ordered Al2Hf0.5Zr0.5O5 (#38); GGA-PBEsol; formation energy per atom -3.2 eV atom⁻¹
Pr2O2Se (P-3m1); HSEsol; magnetic moment per atom 0.8 μB per atom
Ga2AlLi2As (#156); GGA-PBEsol; formation energy per atom -0.2 eV atom⁻¹
MnTe2 (Pa-3), (001) surface, 13.4 Å film; GGA-PBE (remark: doubtful); mean NN distance 2.702 angstrom
NbSe2 (#194); PET-OMAD-S (machine-learned potential) (remark: doubtful: it includes the strain energy of another functional's geometry); formation energy per atom -0.9 eV atom⁻¹
ordered In0.5Ga0.5S (#160); HSE06@PBE; calculated E_gap 1.6 eV
AlSb (#119), ε_biaxial = -1.5%, strain plane (001); revPBE+D3; calculated width of the largest electronic gap close to EF 1.115 eV; calculated HOMO-LUMO gap 1.115 eV [experimental value: unstrained AlSb (F-43m): band gap 1.63 eV (300 K)]
Bi, (0001) thin film, thickness of about 8 Å, with substitution of the outermost Bi by Sn; PBE+SOC; work function φ 4.1 eV
Sn2CGe (#8), Ga incorporated on the Sn sublattice (next to 1 C), substituted fraction x = 1/18; GGA-PBE; substitution energy -0.6 eV
PdFeAs2Se2 (#4); GGA-PBEsol; softest optical mode frequency at q = 0 (negative if unstable) 115.5 cm-1
CdMgSSe (R3m), (11-20) surface, 4.2 Å film; GGA-PBEsol; ionization potential 6.2 eV
TiSiO4 (#13); GGA-PBEsol; formation energy per atom -2.9 eV atom⁻¹
Si4GeC (#6); WC; calculated E_gap 0.0 eV
ZrBeB (#187), (11-20) surface plane, 5.1 Å slab; GGA-PBEsol; specific surface energy 3.2 J m-2
InAl3As4 (I4/mmm), Cd substituting for Al (site 2 of 2), 1 in 12; GGA-PBEsol; average DOS within approximately ±0.4 eV of the Fermi level 0.422 states/eV per atom
Heusler MnCo2Si (Fm-3m), (110) surface, 7.9 Å film; GGA-PBEsol; work function φ 4.9 eV